Simulation summary

r2SCAN+rVV10 run on lutetium trihydride (LuH₃) (P6₃/mmc, No. 194) finished: density = 8.70 g/cm³, energy above competing phases = 10 meV/atom, cohesive energy = 3.60 eV/atom, states at Fermi level = 0.04 per eV per atom; vs experimental value: LuH3 (hexagonal, P-3c1): density 8.36 g/cm³
DFT-PBEsol run on AgMgZn (Imma, No. 74) finished: density = 6.40 g/cm³, states at Fermi level = 0.26 per eV per atom
r2SCAN+rVV10 run on B1 lithium chloride finished: density = 2.15 g/cm³, energy above competing phases = -2022 meV/atom, cohesive energy = 3.59 eV/atom; vs experimental value: density 2.0753 g/cm³ (NaCl structure, 295 K), cohesive energy 164.8 kcal/mol
r2SCAN+rVV10 run on boron nitride (BN) (Immm, No. 71) finished: density = 2.97 g/cm³, energy above competing phases = 178 meV/atom, cohesive energy = 6.78 eV/atom; vs experimental value: BN (phase not stated): density 2.25 g/cm³ (300 K), cohesive energy 6.68 eV per atom (heats of formation)
DFT-PBEsol run on AsGeZr (P4/nmm, No. 129) finished: density = 7.19 g/cm³, states at Fermi level = 0.32 per eV per atom
r2SCAN+rVV10 run on BaSnS2 (Pmn21) finished: density = 4.67 g/cm³, energy above competing phases = 106 meV/atom, cohesive energy = 4.39 eV/atom; vs experimental value: BaSnS2 (monoclinic, P21/c): density 4.6298 g/cm³ (from X-ray cell)
DFT-PBEsol run on BeGeO₄Pb (Cc, No. 9) finished: density = 6.41 g/cm³
r2SCAN+rVV10 run on Sr2TaCu3P4 (P-3m1) finished: density = 5.69 g/cm³, energy above competing phases = 70 meV/atom, cohesive energy = 4.65 eV/atom, states at Fermi level = 0.04 per eV per atom
r2SCAN+rVV10 run on KAuTe (Pmma) finished: density = 6.13 g/cm³, energy above competing phases = 13 meV/atom, cohesive energy = 3.13 eV/atom
DFT-PBEsol run on B₂CaMg₆ (P3m1, No. 156) finished: density = 2.00 g/cm³, states at Fermi level = 0.40 per eV per atom
DFT-r2SCAN run on ScSn (I41/amd) finished: density = 5.72 g/cm³, energy above competing phases = 50 meV/atom, cohesive energy = 4.29 eV/atom, states at Fermi level = 0.84 per eV per atom
DFT-r2SCAN run on ordered Cs₀.₅K₀.₅NbO₃ (I4mm, No. 107), spin polarization neglected finished: density = 4.47 g/cm³, cohesive energy = 5.81 eV/atom
rev-vdW-DF2 run on titanium oxybromide (TiOBr) (Pmmn, No. 59) finished: density = 4.43 g/cm³, energy above competing phases = 31 meV/atom, states at Fermi level = 0.61 per eV per atom; vs experimental value: density 4.24 g/cm³ (orthorhombic, X-ray diffraction)
r2SCAN+D4 run on AsPS₃ (P1, No. 1) finished: density = 2.80 g/cm³, energy above competing phases = 51 meV/atom
DFT-r2SCAN run on Ag₄NaSb₂ (R3̄m, No. 166) finished: density = 7.25 g/cm³, energy above competing phases = 12 meV/atom, cohesive energy = 2.64 eV/atom, states at Fermi level = 0.27 per eV per atom
r2SCAN+rVV10 run on molybdenum trioxide (MoO₃) (C2, No. 5) finished: density = 4.41 g/cm³, energy above competing phases = 17 meV/atom, cohesive energy = 5.71 eV/atom; vs experimental value: MoO3 (molybdite, Pnma): density 4.71 g/cm³ (299 K, X-ray density); MoO3 (orthorhombic, Pnma): cohesive energy 2136 kJ/mol (atomization energy at 0 K)
r2SCAN+rVV10 run on NiBi6Br (Cm) finished: density = 9.16 g/cm³, energy above competing phases = 40 meV/atom, cohesive energy = 2.81 eV/atom, states at Fermi level = 0.28 per eV per atom
DFT-r2SCAN run on AsBa₂Ca₂ (C2/m, No. 12) finished: density = 3.07 g/cm³, cohesive energy = 2.88 eV/atom, states at Fermi level = 0.25 per eV per atom
r2SCAN+rVV10 run on PbPdS (P213) finished: density = 9.38 g/cm³, cohesive energy = 3.99 eV/atom, states at Fermi level = 0.212 per eV per atom
rev-vdW-DF2 run on KNaH2 (Fd-3m) finished: density = 1.48 g/cm³, energy above competing phases = 33 meV/atom
DFT-r2SCAN run on UTc2Sn (Fm-3m) finished: density = 12.61 g/cm³, cohesive energy = 5.44 eV/atom, states at Fermi level = 0.846 per eV per atom
r2SCAN+rVV10 run on Ge₄I₂Te₃ (P3̄m1, No. 164) finished: density = 5.85 g/cm³, energy above competing phases = 26 meV/atom, cohesive energy = 3.07 eV/atom
r2SCAN+rVV10 run on Be3Ti2N4 (P-6m2) finished: density = 4.09 g/cm³, energy above competing phases = 123 meV/atom, cohesive energy = 6.00 eV/atom, states at Fermi level = 0.20 per eV per atom
r2SCAN+rVV10 run on cesium hexabromopalladate(IV) (Cs₂PdBr₆) (P3̄m1, No. 164) finished: density = 4.76 g/cm³, energy above competing phases = 49 meV/atom, cohesive energy = 2.78 eV/atom